Calculated properties

Q: What does DFT (PBEsol) give for HfSrP2 (R-3m, rhombohedral) (under 1 GPa pressure)?
A: The a is 3.835 Å, the lattice constant c is 20.35 Å, the crystal density is 6.304 g/cc, the average nearest-neighbour interatomic distance is 2.716 Å, the shortest Hf–neighbor distance in the first coordination shell is 2.635 Å and the longest Hf–X distance (X = first-shell neighbor) is 2.635 Å.

Task: estimate the DFT (PBEsol) result for InCuAgNi3 (P-6m2, hexagonal) (under 2.5 GPa pressure).
Answer: a 4.227 Å, lattice constant c 5.061 Å, crystal density 9.802 g/cc, average nearest-neighbour interatomic distance 2.470 Å, shortest Cu–neighbor distance in the first coordination shell 2.441 Å and longest Cu–X distance (X = first-shell neighbor) 2.749 Å